| formula | space group | theory | result |
|---|---|---|---|
| triclinic C13H13BrN2O3 | #2 | r2SCAN+rVV10 | electrons per atom (filled shells, N 2p) 3.4; band centre from the valence band top (filled shells, N 2p) -4.56 eV; electrons per atom (filled shells, Br 4p) 5.0; band centre from the valence band top (filled shells, Br 4p) -2.13 eV |
| rhombohedral Sr2Pd6AlAs | #166 | r2SCAN | electrons per atom (filled shells, Pd 4d) 9.4; band centre from the Fermi level (filled shells, Pd 4d) -2.57 eV; electrons per atom (filled shells, Al 3p) 2.2; band centre from the Fermi level (filled shells, Al 3p) -2.49 eV; electrons per atom (filled shells, As 4s) 1.5; band centre from the Fermi level (filled shells, As 4s) -11.93 eV |
| monoclinic C12H10Br2N2 | #14 | r2SCAN+rVV10 | electrons per atom (filled shells, C 2p) 2.8; band centre from the valence band top (filled shells, C 2p) -4.67 eV; electrons per atom (filled shells, H 1s) 0.7; band centre from the valence band top (filled shells, H 1s) -5.52 eV; electrons per atom (filled shells, N 2p) 3.6; band centre from the valence band top (filled shells, N 2p) -3.11 eV |
| monoclinic Ni6AuZn2 | #12 | r2SCAN | electrons per atom (filled shells, Ni 3d) 8.9; band centre from the Fermi level (filled shells, Ni 3d) -1.85 eV; electrons per atom (filled shells, Au 5d) 9.7; band centre from the Fermi level (filled shells, Au 5d) -5.33 eV; electrons per atom (filled shells, Zn 3d) 10; band centre from the Fermi level (filled shells, Zn 3d) -7.42 eV |
| KCuUSe3 | Cmcm | r2SCAN+rVV10 | electrons per atom (filled shells, K 3p) 6.0; band centre from the valence band top (filled shells, K 3p) -14.10 eV; electrons per atom (filled shells, Cu 3d) 9.7; band centre from the valence band top (filled shells, Cu 3d) -2.36 eV; electrons per atom (filled shells, U 6d) 2.5; electrons per atom (filled shells, U 5f) 2.9 |
| K2PbIn2O6 | C2/m | r2SCAN | electrons per atom (filled shells, In 5s) 0.6; band centre from the valence band top (filled shells, In 5s) -4.00 eV; electrons per atom (filled shells, In 5p) 0.7; band centre from the valence band top (filled shells, In 5p) -2.29 eV; electrons per atom (filled shells, O 2p) 5.0; band centre from the valence band top (filled shells, O 2p) -1.40 eV |
| monoclinic Pt8Zn2Ge | #12 | r2SCAN | electrons per atom (filled shells, Pt 5d) 9.1; band centre from the Fermi level (filled shells, Pt 5d) -3.32 eV; electrons per atom (filled shells, Zn 3d) 10; band centre from the Fermi level (filled shells, Zn 3d) -7.24 eV; electrons per atom (filled shells, Ge 4s) 1.5; band centre from the Fermi level (filled shells, Ge 4s) -9.70 eV |
| Dy2Be2GeO7 | P-421m | r2SCAN | electrons per atom (filled shells, O 2p) 5.0; band centre from the valence band top (filled shells, O 2p) -2.09 eV |